Computed values

formula	symmetry	system	functional	result
Co2ZrSi2	I4/mmm	Pd substituting for Co, 1 in 10	DFT (LDA)	density of states within about 0.4 eV of the Fermi energy 0.608 states/eV per atom
Cu10Sn3	P63/m	Au substituting for Cu (site 2 of 4), 1 in 20	DFT-HSE06	density of states within about 0.4 eV of the Fermi energy 0.184 states/eV per atom
TiCo₄Al₅	P4/mmm	-	mBEEF	density of states within about 0.4 eV of the Fermi energy 0.452 states/eV per atom
Zr₃Ti₃NiSb₂	P31m	neutral Sb_Ti, calculated in a cell of 27 atoms	r2SCAN+rVV10	density of states within about 0.4 eV of the Fermi energy 0.784 states/eV per atom
Zr2VAl3	R-3m	-	DFT-PBEsol	density of states within about 0.4 eV of the Fermi energy 0.902 states/eV per atom
MnNi₅P	P4/mmm	neutral V_P, calculated in a cell of 28 atoms	DFT-PBEsol	density of states within about 0.4 eV of the Fermi energy 1.089 states/eV per atom; spin polarisation near the Fermi level 25.47 %; net μ_spin per cell 14.86 Bohr magnetons; largest local spin magnetic moment μ_spin 3.161 Bohr magnetons
TaW5Mo4	P4/mmm	-	r2SCAN+SOC	density of states within about 0.4 eV of the Fermi energy 0.457 states/eV per atom
Pt₄NiCuAl₉	P1	neutral V_Al (site 5 of 9), calculated in a cell of 45 atoms	DFT-r2SCAN	density of states within about 0.4 eV of the Fermi energy 0.453 states/eV per atom